DFT (r2SCAN) predicts that PdS2O7 in P21/c, monoclinic has an rms displacement of Pd along the a axis at 298 K of 0.092 Å, a b-axis RMS displacement of Pd at 298 K of 0.094 Å, an rms displacement of Pd along c at 298 K of 0.096 Å, an rms displacement of S along the a axis at 298 K of 0.093 Å, a b-axis RMS displacement of S at 298 K of 0.090 Å and an rms displacement of S along c at 298 K of 0.094 Å.